DFT results

formula	space group	case	functional	remark	substitution energy [eV]
Al4P3As	P3m1	Sb substituting for As, 1 in 4	WC	doubtful: it includes the strain energy of another functional's geometry	1.1
chalcopyrite CuGaTe₂	I4̄2d	substitutional antimony impurity at the copper site (Sb(Cu)), 1 in every 8 substituted	MACE-MPA-0+D3(BJ) (machine-learned potential)	-	2.3
Ca₂La₂Ir	P2/m	substitutional silver impurity at the iridium site (Ag(Ir)), 1 in every 6 substituted	MACE-MPA-0 (machine-learned potential)	-	1.8
Ti₃CrC₄	R3̄m	substitutional molybdenum impurity at the titanium site (Mo(Ti)) (site 2 of 2), 1 in every 12 substituted	HSE06	doubtful	1.4
Al₆BAs₇	R3m	substitutional silicon impurity at the boron site (Si(B)), 1 in every 4 substituted	r²SCAN	-	-1.1
LaAuZnAs₂	P3m1	substitutional cadmium impurity at the zinc site (Cd(Zn)), 1 in every 9 substituted	SevenNet-0 (machine-learned potential)	-	0.0
Cd₃Zn₃S₂Se₄	Cm	substitutional mercury impurity at the zinc site (Hg(Zn)) (site 2 of 3), 1 in every 9 substituted	PBEsol	-	1.0
CdCN₂	R3̄m	substitutional germanium impurity at the carbon site (Ge(C)), 1 in every 16 substituted	r²SCAN+D3(BJ)-ATM	-	3.2
LaRh₂Zn₅	Immm	substitutional indium impurity at the zinc site (In(Zn)) (9-fold site), 1 in every 20 substituted	HSE06	-	-0.1
MgCd₃Zn₂O₆	Pm	substitutional aluminum impurity at the zinc site (Al(Zn)) (site 1 of 2), 1 in every 4 substituted	PBEsol	-	-3.4
Cu3Au-type Pt₃Sn	-	substitutional palladium impurity at the tin site (Pd(Sn)), 1 in every 8 substituted	HSE06	-	2.5
Co₄InSe₈	I4̄m2	substitutional sulfur impurity at the selenium site (S(Se)) (3-fold site), 1 in every 16 substituted	PBEsol	-	-0.1
Mg₃N₂	Ia3̄	substitutional selenium impurity at the nitrogen site (Se(N)) (site 1 of 2), 1 in every 16 substituted	HSE06	doubtful: it includes the strain energy of another functional's geometry	1.9
C15 NbCr₂	-	substitutional arsenic impurity at the chromium site (As(Cr)), 1 in every 16 substituted	r²SCAN+rVV10	doubtful: it includes the strain energy of another functional's geometry	-1.7
SrAu2Ga2	Cmme	Hg substituting for Ga (5-fold site), 1 in 12	r²SCAN	-	0.5
RbAg₂PS₂Se₂	C2	substitutional lead impurity at the silver site (Pb(Ag)), 1 in every 8 substituted	PBEsol	-	0.6